## amorphous HfO₂ with adsorbed O-Ru(C₆H₆)(chd·H)* (OH density 6.7 per nm²) from the addition of Ru(C₆H₆)(chd) to O-H* with no gas-phase byproduct, reaction Ru(C6H6)(chd·H)* + H2 → RuH(C6H6)* + chd·H2, 1.19 nm² cell, gas at 10 Pa
transition-state theory on optB88-vdW//r²SCAN+rVV10 results
remark: not checked against measurements; a lower path may exist; one patch of a glass that a learned potential made; other bonds change too
Arrhenius activation energy at 250 °C, relative to the adsorbed state: 0.81 eV
log k (base 10, k in s⁻¹) for the surface reaction from the adsorbed state at 250 °C: 3.3
log10 k_r (reverse reaction, k_r in s⁻¹) at 250 °C: 10.6
log10 of the fraction of impinging molecules that react at 250 °C: -8.8

## Mo(110), with half a layer of O in threefold hollows (2×1), reaction HfCl4 → HfCl3* + Cl* at a full inhibitor layer of butanethiol (bound by BuSH → C4H9S* + ½ H2; 5.0 per nm²), less one molecule per cell,, 1.82 nm² cell, gas at 10 Pa
transition-state theory on r²SCAN+rVV10 results
remark: not checked against measurements; from a constrained structure, not a true saddle; the inhibitors move aside, over an unknown barrier; the reference layer relaxed to a lower form; the top may be a constrained point on the way into the layer; with estimated vibrations
log10 of the frequency factor for reaction of the adsorbed molecule in s⁻¹ at 250 °C: 12.2
log k (base 10, k in s⁻¹) for the surface reaction from the adsorbed state at 250 °C: 12.5

## clean TiN(100) surface, reaction [CH3O3S]* + Mo(CO)6 → [CH3O3S]Mo(CO)5* + CO at a full inhibitor layer of methanesulfonic acid (bound by MeSO3H → CH3SO3* + ½ H2; 5.6 per nm²), 1.78 nm² cell, gas at 10 Pa
transition-state theory on r²SCAN+rVV10 results
remark: not checked against measurements; with estimated vibrations
log10 of the site-normalised net rate (s⁻¹) at 150 °C, parallel reactions not considered: -15.4
log10 of the site-normalised net rate (s⁻¹) at 250 °C, parallel reactions not considered: -12.9
log10 of the site-normalised net rate (s⁻¹) at 350 °C, parallel reactions not considered: -11.1

## clean copper (111) surface, reaction [C3H2N2]H* + Ru(EtCp)2 → [C3H2N2]Ru(EtCp)* + EtCpH (Ru(EtCp)2 = bis(ethylcyclopentadienyl)ruthenium) at a full inhibitor layer of imidazole (bound by imidazole → C3H3N2* + ½ H2; 6.1 per nm²), 1.48 nm² cell
rev-vdW-DF2//r²SCAN+rVV10 results
remark: not checked against measurements; from a constrained structure, not a true saddle
ΔE‡ relative to the separated reactants: 4.60 eV
surface reaction barrier starting from the adsorbed state: 5.19 eV

## methylated amorphous SiO2 (a model of SiOCH), with 2.8 Si-CH3 and 1.4 OH per nm², reaction O-H* + Co(iPr-amd)2 → O-Co(iPr-amd)* + HiPr-amd (Co(iPr-amd)2 = bis(N,N'-diisopropylacetamidinato)cobalt), 1.45 nm² cell, gas at 10 Pa
transition-state theory on rev-vdW-DF2//r²SCAN+rVV10 results
remark: this method missed its lab check on sticking probabilities; one patch of a glass that a learned potential made; the slab may have a lower form
Arrhenius activation energy at 250 °C, relative to the adsorbed state: 0.26 eV
log k (base 10, k in s⁻¹) for the surface reaction from the adsorbed state at 250 °C: 9.2
log10 k_r (reverse reaction, k_r in s⁻¹) at 250 °C: 7.4
log10 of the fraction of impinging molecules that react at 250 °C: -1.9

## adsorbate-free Ge(100) with p(2×2) dimer buckling, reaction Ge2H6 → GeH3* + GeH3*, 1.28 nm² cell
HSE06-D3(BJ)//r²SCAN+rVV10 results
remark: not checked against measurements
reaction energy from the separated reactants to the adsorbed products: -2.16 eV

## H-covered Si₀.₅Ge₀.₅(100)-(2×1) in which both atoms of every dimer carry one H each, reaction Si-H* + Hf(NEtMe)4 → Si-NEtMe* + HfH(NEtMe)3 (Hf(NEtMe)4 = tetrakis(ethylmethylamido)hafnium), 1.22 nm² cell, gas at 10 Pa
transition-state theory on ωB97M-V//r²SCAN+rVV10 results
remark: r2SCAN+rVV10 missed its lab check on sticking probabilities; a lower path may exist; crowded by its periodic images; one random arrangement of the alloy; with estimated vibrations
log k (base 10, k in s⁻¹) for the surface reaction from the adsorbed state at 250 °C: 3.2

## clean ruthenium (0001) surface, tricarbonyl(trimethylenemethane)ruthenium adsorbed on a full inhibitor layer of 1,3-diisopropylimidazol-2-ylidene (bound by IiPr → C9H15N2* + ½ H2; 1.9 per nm²), less one molecule per cell,, 1.57 nm² cell
transition-state theory on rev-vdW-DF2//r²SCAN+rVV10 results
remark: not checked against measurements; with estimated vibrations
activation energy for molecular desorption from the Arrhenius equation at 250 °C: 3.37 eV
log10 of the molecular desorption rate constant in s⁻¹ at 150 °C: -22.0
log10 of the molecular desorption rate constant in s⁻¹ at 250 °C: -14.3
log10 of the molecular desorption rate constant in s⁻¹ at 350 °C: -9.1

## disordered RuO₂ layer on Ru(0001), with 3.8 OH per nm² (a model of ruthenium's native oxide), reaction Hf(NMe2)4 → C8H23HfN4* + H* (by C-H scission; Hf(NMe2)4 = tetrakis(dimethylamido)hafnium) at a full inhibitor layer of butanethiol (bound by BuSH + OH* → C4H9S* + H2O; 3.8 per nm²), less one molecule per cell,, 1.57 nm² cell
r²SCAN+rVV10 results
remark: not checked against measurements; an unconfirmed saddle; its electronic state is in doubt; one patch of a glass that a learned potential made; the reference layer relaxed to a lower form
ΔE‡ relative to the separated reactants: 0.30 eV
change in transition-state energy on inhibition, inhibited minus uninhibited, most favourable site on each surface: 2.61 eV

## amorphous Al2O3 with 7.2 OH per nm², reaction O-H* + MoCl5 → O-MoCl4* + HCl at a full inhibitor layer of FC6H4NH2 (bound by FC6H4NH2 + OH* → C6H5NF* + H2O; 3.6 per nm²), 1.11 nm² cell, gas at 10 Pa
transition-state theory on r²SCAN+rVV10 results
remark: not checked against measurements; from a constrained structure, not a true saddle; one patch of a glass that a learned potential made; the adsorbed precursor is ionized, so this holds only at about one per cell; the slab has a lower form; with estimated vibrations
log10 of the frequency factor for reaction of the adsorbed molecule in s⁻¹ at 400 °C: 10.3
log k (base 10, k in s⁻¹) for the surface reaction from the adsorbed state at 400 °C: -4.4

## clean tungsten (110) surface, triethylaluminium adsorbed on a full inhibitor layer of butanethiol (bound by BuSH → C4H9S* + ½ H2; 6.1 per nm²), 1.48 nm² cell
r²SCAN+rVV10 results
remark: not checked against measurements
energy change on adsorption of the intact molecule (negative if bound): -0.52 eV

## wz-CoO(0001) with 5.7 bridging OH nm⁻², as a model of the native oxide on cobalt, reaction Ru(EtCp)2 → C14H17Ru* + H* (by C-H scission, and then H2O leaves to the gas; Ru(EtCp)2 = bis(ethylcyclopentadienyl)ruthenium) at a full inhibitor layer of (dimethylamino)trimethylsilane (bound by SiMe3(NMe2) + H* → SiC3H9* + C2H7N; 2.8 per nm²), less one molecule per cell,, 1.40 nm² cell, gas at 10 Pa
transition-state theory on optB88-vdW//r²SCAN+rVV10 results
remark: not checked against measurements; this method nearly closes the oxide's gap; with estimated vibrations
log10 of the site-normalised net rate (s⁻¹) at 150 °C, parallel reactions not considered: 1.8
log10 of the site-normalised net rate (s⁻¹) at 250 °C, parallel reactions not considered: 1.3
log10 of the site-normalised net rate (s⁻¹) at 350 °C, parallel reactions not considered: 0.8